First-principles data

We ran DFT-r2SCAN on Al3BP4 (space group R3m) and found that its hole mass (harmonic mean over directions) is 0.348 m_e. We ran EV93 on YCuSn2S4 (space group P2/m) (remark: doubtful) and found that its hole mass (harmonic mean over directions) is 0.439 m_e.